{"compound": "monoclinic P2TeSe2", "space_group": "C2/m", "system": "(102) face", "method": "r2SCAN+rVV10", "surface formation energy [J/m²]": 0.22}
{"compound": "SrMg2N2", "space_group": "P-3m1", "system": "(10-11) surface", "method": "r2SCAN", "surface formation energy [J/m²]": 0.84}
{"compound": "In4SbTe3", "space_group": "Pm-3m", "system": "(310) surface", "method": "r2SCAN+rVV10", "surface formation energy [J/m²]": 0.50}
{"compound": "orthorhombic indium oxide", "space_group": "Pbcn", "system": "(111) face", "method": "r2SCAN", "surface formation energy [J/m²]": 1.47}
{"compound": "MgAlBO4", "space_group": "Pnma", "system": "(111) surface", "method": "r2SCAN", "surface formation energy [J/m²]": 1.72}
{"compound": "Cu2InBSe4", "space_group": "I-4", "system": "(100) surface", "method": "r2SCAN", "surface formation energy [J/m²]": 0.62}
{"compound": "Sc2Si2O7", "space_group": "P-1", "system": "(01-1) surface", "method": "r2SCAN", "surface formation energy [J/m²]": 1.00}
{"compound": "tetragonal Cu2GaAlTe4", "space_group": "I-4", "system": "(100) face", "method": "r2SCAN+rVV10", "surface formation energy [J/m²]": 0.86}
{"compound": "orthorhombic RbMoSbO6", "space_group": "Ima2", "system": "(110) face", "method": "r2SCAN", "remark": "perhaps lowered by a distortion", "surface formation energy [J/m²]": 1.04}
{"compound": "cubic lithium aluminide", "space_group": "Pm-3m", "system": "(310) face", "method": "r2SCAN", "surface formation energy [J/m²]": 0.81}
{"compound": "half-Heusler NbCoSn", "system": "(110) face, spin polarisation off", "method": "r2SCAN", "surface formation energy [J/m²]": 2.29}
{"compound": "orthorhombic YWN2", "space_group": "Pnma", "system": "(212) face", "method": "r2SCAN", "surface formation energy [J/m²]": 1.95}
{"compound": "hexagonal MnRu3", "space_group": "P6_3/mmc", "system": "(20-21) face", "method": "r2SCAN", "surface formation energy [J/m²]": 2.67}
{"compound": "rhombohedral Zr3TaCo8", "space_group": "R3m", "system": "(01-12) face", "method": "r2SCAN", "surface formation energy [J/m²]": 2.46}
{"compound": "monoclinic BiSc6Te5", "space_group": "C2/m", "system": "(10-1) face", "method": "r2SCAN+rVV10", "surface formation energy [J/m²]": 0.58}
{"compound": "orthorhombic Ti3CSe", "space_group": "Cmcm", "system": "(010) face", "method": "r2SCAN", "surface formation energy [J/m²]": 0.98}
{"compound": "γ-indium(III) selenide", "space_group": "P6_1", "system": "(11-20) face", "method": "r2SCAN+rVV10", "surface formation energy [J/m²]": 0.49}
{"compound": "orthorhombic Tm2CdPb3", "space_group": "Cmmm", "system": "(151) face", "method": "r2SCAN", "surface formation energy [J/m²]": 0.69}
{"compound": "triclinic Gd3CuO6", "space_group": "P-1", "system": "(1-10) face", "method": "r2SCAN", "surface formation energy [J/m²]": 0.91}
{"compound": "tetragonal Sr2Al7Ge", "space_group": "P4mm", "system": "(001) face", "method": "r2SCAN", "surface formation energy [J/m²]": 0.85}
{"compound": "cubic ReOs3", "space_group": "Pm-3m", "system": "(221) face", "method": "r2SCAN", "surface formation energy [J/m²]": 3.21}
{"compound": "monoclinic BiNi2BP2O10", "space_group": "P2_1/m", "system": "(110) face", "method": "r2SCAN+U", "surface formation energy [J/m²]": 0.63}
{"compound": "monoclinic Sr2Al2Si3", "space_group": "C2/m", "system": "(10-1) face", "method": "r2SCAN", "surface formation energy [J/m²]": 0.70}
{"compound": "tetragonal Be2SnSiAs4", "space_group": "I-4", "system": "(213) face", "method": "r2SCAN", "remark": "may be polar", "surface formation energy [J/m²]": 0.99}